Compound & Symmetry & Case & Functional & Remark & Result \\
\hline
Cu4Zr3Ge2 & P-62m, no. 189 & - & RPBE & −2.70 eV on another face & RPBE adsorption energy of S -3.12 eV \\
lithium orthotantalate & P2/c, no. 13 & ion: O, by: vacancy, directions: 1 & a learned potential (on structures that it relaxed and DFT didn't) & - & O vacancy migration barrier along the lowest-energy path (machine-learning potential) 0.83 eV \\
ZrRb2Te3 & P21/c, no. 14 & - & HSE06 hybrid DFT & - & theoretical energy band gap 0.77 eV \\
Ni2HfSi3 & I4/mmm, no. 139 & (114) facet & RPBE & - & RPBE adsorption energy of H -0.692 eV; ΔE_ads(CO) at the RPBE level -1.46 eV; RPBE adsorption energy of H relative to that of CO 0.77 eV \\
Sb(BF4)F4 & P21/c & - & r2SCAN meta-GGA & - & formation enthalpy -2.61 eV per atom \\
CrTiN2 & R-3m & (11-26) surface & r2SCAN+rVV10 & - & γ_surf 2.57 J m-2 \\
PdNi2 & I4/mmm, no. 139 & (102) facet & r2SCAN meta-GGA & - & γ_surf 1.88 J m-2 \\
Ti7TaC8 & Fm-3m & - & a learned potential, quasi-harmonic to first order, on a structure that the potential relaxed and DFT didn't & - & average linear thermal expansion coefficient at room temperature (machine-learning potential) 5.3 ×10⁻⁶ K⁻¹; linear thermal expansivity α averaged over 300–1000 K with a machine-learned force field 6.8 ×10⁻⁶ K⁻¹; Grüneisen γ (300 K, ML potential) 1.56; MLIP-predicted isochoric thermal pressure coefficient at room temperature 4.30 MPa/K; linear thermal expansion coefficient along the a axis at room temperature from a machine-learning potential 5.3 ×10⁻⁶ K⁻¹; αb (300 K, MLIP) 5.3 ×10⁻⁶ K⁻¹ \\
ZnNaRbP2O7 & P21/c, no. 14 & - & r2SCAN meta-GGA & - & magnetic moment per atom 0.00 μ_B/atom \\
Ruddlesden-Popper ZrBa2O4 & I4/mmm, no. 139 & silver interstitial & r2SCAN meta-GGA & may include the filling of a band & binding energy (BE) of one additional Ag atom -4.89 eV \\
SnTi3C2 & P63/mmc, no. 194 & (10-10) facet & DFT-LDA & - & γ_surf 2.19 J m-2 \\
L12 triiron aluminide & - & (111) facet & BEEF-vdW, on RPBE's structures & - & energy of adsorption Ead of oxygen at the BEEF-vdW level -0.54 eV \\
NiSc2P & Amm2, no. 38 & - & r2SCAN meta-GGA & - & mean atomic volume 16.7 Å³/atom \\
V7NiCu8O32 & Cm, no. 8 & - & r2SCAN+U+rVV10 & - & shear modulus 45 GPa; elastic modulus (E) 111 GPa \\
ordered Hf0.75Zr0.25O2 & P-1, no. 2 & aluminum interstitial & r2SCAN, against HSE06's band edges & - & depth ΔE of the deepest defect level from the closer of Ec and Ev 1.24 eV \\
Ga2NiGd & Cmmm, no. 65 & (131) facet & r2SCAN meta-GGA & - & r2SCAN-calculated energy of nondissociative adsorption of NH3 -1.05 eV \\
magnesium zirconate & R3c, no. 161 & yttrium replacing zirconium & r2SCAN, against HSE06's band edges & - & acceptor charge transition level referenced to the VBM 1.26 eV; depth ΔE of the deepest defect level from the closer of Ec and Ev 1.26 eV \\
Hg2ZnS3 & Cmc21 & Hg vacancy & the study of a defect in DD-RSH-CAM (in r2SCAN's lattice) & - & DD-RSH-CAM donor transition level below the conduction band minimum 0.68 eV; defect acceptor level above the VBM (DD-RSH-CAM) 0.93 eV; DD-RSH-CAM energy separation between the deepest defect level and the nearer of the VBM and CBM 0.68 eV \\
Ga3Ni4Ge & R3, no. 146 & - & r2SCAN meta-GGA & - & formation enthalpy -0.36 eV per atom \\
Zr4ON & I41md, no. 109 & (101) facet & r2SCAN meta-GGA & - & E_ads(H) from r2SCAN -1.35 eV \\
titania & P3221, no. 154 & - & r2SCAN meta-GGA & - & magnetic moment per atom 0.00 μ_B/atom \\
GdCuAl & P-62m & (20-21) surface & r2SCAN meta-GGA & - & γ_surf 1.36 J m-2 \\
Gd2Sn & P63/mmc & (10-12) surface & r2SCAN meta-GGA & - & γ_surf 1.01 J m-2 \\
NiAs-type SnCu & - & - & r2SCAN, from the Fermi surface & - & average plasma frequency ωp 8.18 eV \\
V5Ge3 & P63/mcm, no. 193 & - & r2SCAN+rVV10 & - & density ρ 6.93 g/cc; E_compound − E_competing phases 43 meV per atom; atomization energy per atom 5.01 eV per atom; N(EF) 0.67 per eV per atom \\
InAg3Li & P21/m, no. 11 & - & RPBE & relaxed again to a volume 8% larger than its try's & E_ads(OH) − E_ads(OOH) (RPBE) -3.451 eV \\
Bi2SrO4 & C2/m, no. 12 & - & G₀W₀@r2SCAN (with r2SCAN's spin-orbit coupling added) & - & theoretical lowest direct G₀W₀ quasiparticle gap including SOC 4.12 eV; theoretical Eg,dir − Eg (G0W0+SOC) 0.10 eV \\
Mo7La16TeO48 & Cm, no. 8 & - & HSE06 hybrid DFT & - & theoretical energy band gap 4.52 eV \\
Ti4CO & I-4m2, no. 119 & - & r2SCAN meta-GGA & - & formation enthalpy -1.35 eV per atom \\
ZrAg2Te3 & C2/m, no. 12 & - & HSE06 hybrid DFT & - & theoretical energy band gap 0.89 eV \\
NbCrBa2O6 & P63/mmc, no. 194 & - & a search for hops corrected in HSE06 (with a learned potential, which alone relaxed some or all structures) & here with no correction for the supercell's size & O vacancy migration barrier along the lowest-energy path (HSE06) 0.82 eV \\
Nb3Be3B & Imm2 & - & r2SCAN meta-GGA & - & shear modulus 134 GPa; elastic modulus (E) 326 GPa \\